1. monoclinic CuScBaTe3 (P21/m), Br(Te) (next to 3 Sc), on 1 of 18 sublattice sites: r²SCAN a-axis lattice constant 9.071 Å, unit-cell parameter b 4.320 Å, lattice constant c 9.777 Å, average of the 3 shortest interatomic distances from the doping site 3.049 Å, relative change in mean atomic volume -0.787 %
2. monoclinic Nb2Ti3C4 (C2/m), N(C) (next to 1 Nb and 5 Ti), on 1 of 12 sublattice sites: PBEsol+DMFT maximum PM-phase persistent d-shell moment 0.093 μ_B, largest instantaneous d-shell magnetic moment 1.675 μ_B
3. tetragonal Ga4AgIr3La2 (P-4m2), V(Ir) (q = 0) (5-fold site), 30-atom supercell: r2SCAN+SOC density of states within about 0.4 eV of the Fermi energy 0.626 states/eV per atom
4. ZnSn2 (Fm-3m): r²SCAN (remark: doubtful) density of states within about 0.4 eV of the Fermi energy 0.300 states/eV per atom
5. SnIrCa, (100)-oriented slab, around 11 Å in thickness, indices relative to the ordered structure's axes, outermost Ca exchanged for Mg: r²SCAN work function Φ 4.24 eV
6. orthorhombic IrCs2OCl5 (Cmcm), N(O), on 1 of 4 sublattice sites: r²SCAN a-axis lattice constant 7.168 Å, unit-cell parameter b 16.67 Å, lattice constant c 8.675 Å, ⟨d_NN⟩ at the dopant site 1.721 Å, relative change in mean atomic volume -0.036 %
7. monoclinic AgMg2Ca3 (C2/m), V(Mg) (q = 0) (next to 2 Ag, 8 Ca and 4 Mg), 36-atom supercell: DFT-LDA density of states within about 0.4 eV of the Fermi energy 0.789 states/eV per atom
8. tetragonal RuY2F2(100) surface (I4/mmm), 3.5 Å thick: BEEF-vdW (remark: doubtful: it includes the strain energy of another functional's geometry) γ_surf 1.06 J m⁻²
9. MgLaY (I4mm), Cd substituting for Mg, 1 in 9: MACE-MPA-0 (machine-learned potential) substitution energy -0.47 eV
10. SrPbZr2Se6 (Pmn21): GGA-PBEsol calculated band-gap energy 0.18 eV
11. monoclinic VW2Ta5C8 (Cm), v(Ta) (q = 0) (site 1 of 5), 48-atom cell, chemical potentials of the pure elements: HSE (remark: doubtful: it includes the strain energy of another functional's geometry) defect formation enthalpy ΔH_f 4.22 eV
12. Sc2NbSi2 (P4/mbm), Zr substituting for Sc, 1 in 12: PET-OMat-S (machine-learned potential) substitution energy -0.51 eV
13. tetragonal Al2VTi(100) surface (I4/mmm), 7.7 Å thick: r2SCAN+D3(BJ)-ATM calculated band-gap energy 0.00 eV
14. hexagonal lanthanum bromide, O(Br), 16.7% O-doped: N12 cell spin magnetic moment 1 μ_B, highest spin moment of any atom 0.384 μ_B
15. Ba2TiSe4, (100) film, about 7 Å thick (on the ordered crystal's own axes), with Te for the outermost Se: GGA-PBEsol (remark: doubtful: the smearing may have much effect on the result) magnetization M 0.01 μB/atom
16. tetragonal Mg4BaGe3 (P4/mmm): r²SCAN density of states within about 0.4 eV of the Fermi energy 0.134 states/eV per atom